First-principles data

Task: estimate the PBEsol result for HfAl2CaO6 in P4/mmm.
Answer: formation energy -3.0 eV per atom